[HSE12s] RhMgSi2 (Cmcm), (010) surface, 13.4 Å slab: density of states N(E) averaged over approximately E_F ± 0.2 eV = 0.234 states/eV per atom
[v2-sregTM] IrV2C (P63/mmc): density of states N(E) averaged over approximately E_F ± 0.2 eV = 0.604 states/eV per atom
[r²SCAN+SOC] AlRu3Ta2 (P4/mmm): density of states N(E) averaged over approximately E_F ± 0.2 eV = 0.759 states/eV per atom
[HSE06] ZrGe (Pnma), (110) surface, 6.8 Å film: density of states N(E) averaged over approximately E_F ± 0.2 eV = 0.435 states/eV per atom
[LDA] In2Sn (C2/m) (remark: doubtful): density of states N(E) averaged over approximately E_F ± 0.2 eV = 0.439 states/eV per atom
[TM] CrRu2 (Pnma), (100) surface, 5.1 Å film: density of states N(E) averaged over approximately E_F ± 0.2 eV = 1.188 states/eV per atom
[PBEsol] Zn2AuY3 (P-3m1): density of states N(E) averaged over approximately E_F ± 0.2 eV = 0.804 states/eV per atom, G_H = 32.70 GPa, VRH Young's modulus = 85.87 GPa, c11 = 126.5 GPa, c12 = 55.30 GPa, c13 = 49.65 GPa
[rev-vdW-DF2] Zn2Rh4Sr3 (C2/m), (110) surface, 8.0 Å slab: density of states N(E) averaged over approximately E_F ± 0.2 eV = 0.874 states/eV per atom